Computed values

Compound, Symmetry, System, Functional, Remark, Result
barium magnesium platinum germanide (BaMgPtGe2), "I-4m2, no. 119", -, DFT-PBEsol, without LO-TO splitting, highest phonon wavenumber at q = 0 (without LO–TO splitting) 277 cm⁻¹
K4BeP2, R-3m, "(11-20) surface, 13.8 Å film", HSEsol, -, IP 2.9 eV
V-Ti-Ga compound V2TiGa2, "P4/mbm, no. 127", -, DFT-r2SCAN, -, density of states within about 0.4 eV of the Fermi energy 0.802 states/eV per atom
LaNi2Si2, P4/nmm, -, DFT-r2SCAN, -, density of states within about 0.4 eV of the Fermi energy 0.599 states/eV per atom